Computed values

| crystal | symmetry | system | method | remark | result |
|---|---|---|---|---|---|
| Mo2RhPt | P4mm | - | PET-MAD-S 1.6 (machine-learned potential) | without LO-TO splitting | highest-frequency Γ mode without LO–TO splitting 256 cm⁻¹ |
| TaTiMo | P3m1 | on the lattice of TaWMo | PBEsol | - | phonon-limited in-plane resistivity ρ_ab at room temperature 28.12 uOhm cm; ρ_ph(300 K) along c 20.04 uOhm cm; electron-phonon coupling parameter 0.644; mean free path l_e of conduction electrons at room temperature 3.784 nm |